Calculations on an In atom (neighbours O at 2.07, 2.09, 2.17, 2.18 and 2.28 Å; nearest metal Ga at 3.01 Å; 4.96 Å from the defect) at an O vacancy (charge +1; the missing O was bonded to 2 Ga and 1 Zn; nearest metals Ga at 1.7 Å, Ga at 1.9 Å, Zn at 2.3 Å, Ga at 3.6 Å and In at 3.8 Å) in amorphous InGaZnO4 of low density (4.75 g/cm³) with LAK on r2SCAN geometries (remark: not checked against measurements; a learned potential made the glass; the isotropic part lacks core polarization; this form is never the stable one in HSE06) yield an isotropic part of the ¹¹⁵In hyperfine tensor of 118 MHz, a principal hyperfine parameter A_ii of ¹¹⁵In (smallest in magnitude) of 116 MHz, an intermediate-magnitude principal value of the ¹¹⁵In hyperfine tensor of 116 MHz and a largest-magnitude eigenvalue of the In-115 hyperfine matrix of 122 MHz.